DFT results

With r²SCAN, we obtain for orthorhombic titanium cobalt silicide TiCoSi (space group Pnma, orthorhombic) (+1% [100] uniaxial strain) a volume of 12.9 Å³/atom.